First-principles data

r²SCANh predicts that Cu18In9Ga8IrO36 in P-3m1 has a calculated bandgap of 1.6 eV.
r2SCAN predicts that Al7O9 in C2/m has a cell volume per atom of 10 Å³/atom.
r2SCAN predicts that LaPd4Al in P4/mmm has a magnetization M of 0.0 μB/atom.
HSE06, with the vacuum from r²SCAN+rVV10 predicts that the (0001) GaSn4I6Br3Cl4 surface in P-3 has a hybrid-functional (HSE06) electron affinity at the most stable facet of 5.63 eV.
r2SCAN predicts that Ti6RhIn in Pm-3 (remark: the magnetic order is undecided) has a magnetization M of 0.4 μB/atom.
HSE06 gives BiMgSbO6 in P42nm a magnetization M of 0.0 μB/atom.
r²SCAN+rVV10 predicts that the (010) wolframite-type MgMoO4 surface has an ionization energy of 7.2 eV.
r²SCAN+rVV10 predicts that AgIn2AlSb2Te2 in P-4m2 has a cell volume per atom of 33 Å³/atom.